At the r²SCAN+rVV10 level, the (100) surface of monoclinic GaBa2GeN (space group P21/m) (top layer BaN, then Ba) shows a direction-averaged surface stress (tensile positive) of 1.1 N/m.
According to r²SCAN with HSE06 band edges, nitrogen-site silicon in triclinic Zr2ON2 (space group P1) (site 1a at 0.49 0.8 0.52) (remark: further charges may be stable) has a transition level (+/3+) above E_v of 1.86 eV, a transition level (+/3+) below E_c of 0.79 eV, a donor level (0/+) above E_v of 2.54 eV and a donor level (0/+) below E_c of 0.11 eV.
According to r²SCAN, the (211) surface of cubic Al7Sr6O16 (space group I-43d) (top layer half a plane of O, then O and SrO2) has an electron work function of 3.3 eV.
At the r²SCAN level, the (111) surface of B2 CdSm (top layer Sm, then Cd and, on the other side, top layer Cd, then Sm) shows an average surface energy of 1.09 J/m² and an isotropic part of the mean tensile surface stress of 0.7 N/m.
At the r²SCAN+U level, trigonal Nb6Mn3O11 (space group P-3m1) shows a total magnetic moment per atom of 0.0 Bohr magnetons per atom.
According to r²SCAN+rVV10, the (001) surface of monoclinic Bi3PS3 (space group P21/m) (top layer S, then Bi2P) has an out-of-plane displacement of outer sulfur atoms (positive away from the slab centre) of 0.01 Å.
According to r²SCAN+U, the (101) surface of NaCrF6 (space group Pnma) (ending in F over 2 F and Na2Cr) has an on-site magnetic moment μ of the outermost Cr atoms of 0.84 μB.
According to r²SCAN with HSE06 band edges, Ce on Lu's site in BaLu2O4 (space group Pnma) (site 4c at 0.07 0.25 0.39) (remark: further charges may be stable) has an unpaired-electron count n_unp at a net charge of +1 of 0.00 and an unpaired-electron count n_unp at a net charge of 0 of 1.
At the HSE06 level, the (001) surface of tetragonal AgYSe2 (space group P-421m) (top layer 2 Se, then Y, from the bulk band edges) shows an ionization energy of 5.4 eV.
At the r²SCAN+U level, the (11-1) surface of monoclinic Co2Ca3O6 (space group C2/c) (top layer 2 Ca, then 2 O, from the bulk band edges) shows an electron affinity (EA) of 2.3 eV.
According to HSE06, a vacancy on the silicon sublattice in monoclinic lanthanum oxyorthosilicate (space group P21/c) has a triple donor level (2+/3+) above E_v of 0.58 eV, a triple donor level (2+/3+) below E_c of 5.65 eV, a double donor level (+/2+) above E_v of 1.49 eV, a double donor level (+/2+) below E_c of 4.74 eV, a donor level (0/+) above E_v of 1.51 eV and a donor level (0/+) below E_c of 4.72 eV.
According to r²SCAN, a neutral vacancy on the titanium sublattice in orthorhombic TiY2O5 (Ti-rich) has a change in net magnetic moment of 0.0 μB.
At the r²SCAN+rVV10 with HSE06 band edges level, chlorine-site sulfur in tetragonal Rb2SeI2Cl4 (space group I4/m) shows an unpaired-electron count n_unp at a net charge of +1 of 0.00, an unpaired-electron count n_unp at a net charge of 0 of 1 and an unpaired-electron count n_unp at a net charge of -1 of 0.00.
At the r²SCAN+rVV10 with HSE06 band edges level, a vacancy on the selenium sublattice in triclinic ordered GeSe0.75S0.25 (space group P-1) (site 2i at 0.3 0.3 0.35) (remark: further charges may be stable) shows an unpaired-electron count n_unp at a net charge of +2 of 0.00, an unpaired-electron count n_unp at a net charge of 0 of 0.00, an unpaired-electron count n_unp at a net charge of -1 of 1 and an unpaired-electron count n_unp at a net charge of -2 of 0.00.
According to r²SCAN with HSE06 band edges, tin-site antimony in pyrochlore lutetium stannate (in the growth that favours it most) has a defect formation enthalpy with the Fermi energy at midgap of -0.97 eV.
According to r²SCAN+rVV10, the (010) surface of triclinic C16H20Cl2FeMnN6O2 (space group P-1) (top layer H, then N) has a direction-averaged surface stress (tensile positive) of 0.0 N/m.
At the HSE06 level, a defect pair of a fluorine interstitial defect and oxygen-site nitrogen in monoclinic IGZO (space group P2/m) (an ordered alloy) (remark: N_O–F_i can rearrange into a lower defect; shallow levels aren't counted) shows a most negative stable charge state of -2 e.
According to PBE0, a defect pair of a fluorine interstitial defect and oxygen-site fluorine in monoclinic zirconia (remark: F_O–F_i can rearrange into a lower defect; the host may rearrange around F_i(0); F_i can rearrange into a lower defect) has an E_b (positive means attraction) for (F_O–F_i)^{+} formed from F_O^{+} + F_i^{0} of 0.06 eV.
According to r²SCAN with HSE06 band edges, oxygen-site nitrogen in α-magnesium pyrovanadate (site 4e at 0.17 0.13 0.96) (remark: further charges may be stable) has a zero-phonon line energy E_ZPL for capture of an electron by the defect with charge 0 of 2.25 eV, a lattice relaxation energy for electron capture by the 0 charge state of 0.81 eV, a ⟨ħω⟩ (e⁻ capture, initial q = 0) of 84 meV, a lower limit of the Huang-Rhys parameter for electron capture at q = 0 of 9.6, a classical barrier for nonradiative electron capture in the 0 charge state of 0.64 eV and an emission peak energy for radiative electron capture in charge state 0 of 1.44 eV.
According to r²SCAN, the (112) surface of tetragonal Zr4GeP (space group P4/mcc) (top layer Zr, then Zr2GeP) has an electron work function of 3.4 eV.
According to r²SCAN, the (0001) surface of RhBO3 (space group R-3c) (ending in half a plane of Rh over BO3) has a surface energy γ of 2.0 J/m².
According to r²SCAN with HSE06 band edges, a hydrogen interstitial defect in triclinic Ge7Si25 (space group P1) (in the growth that favours it most) has a formation energy in the +1 charge state with the Fermi level at the valence band maximum of 1.63 eV, a formation energy in the 0 charge state with the Fermi level at the valence band maximum of 2.61 eV and a formation energy in the -1 charge state with the Fermi level at the valence band maximum of 2.88 eV.
According to r²SCAN with HSE06 band edges, a vacancy on the tantalum sublattice in M-yttrium tantalate (remark: further charges may be stable) has a transition level (5−/−) above E_v of 2.58 eV and a transition level (5−/−) below E_c of 3.14 eV.
At the r²SCAN with HSE06 band edges level, Ga vacancy in InGa3N4 (space group P3m1) (site 1b at 1/3 2/3 0.26) shows an unpaired-electron count n_unp at a net charge of -1 of 2, an unpaired-electron count n_unp at a net charge of -2 of 1 and an unpaired-electron count n_unp at a net charge of -3 of 0.00.